a-SiO₂ with a surface OH coverage of 4.1 per nm², reaction O-H* + Ru(dmbd)(CO)3 → O-Ru(CO)3(dmbd·H)* (Ru(dmbd)(CO)3 = tricarbonyl(2,3-dimethylbutadiene)ruthenium) at a full inhibitor layer of butylphosphonic acid (bound by BuPO3H2 + OH* → PC4H10O3* + H2O; 3.4 per nm²), less one molecule per cell,, supercell area 1.45 nm², p_gas = 10 Pa | transition-state theory on ωB97M-V//r2SCAN+rVV10 (remark: not checked against measurements; an unconfirmed saddle; one patch of a glass that a learned potential made; the slab has a lower form; with estimated vibrations) | log k (base 10, k in s⁻¹) for the surface reaction from the adsorbed state at 250 °C -4.2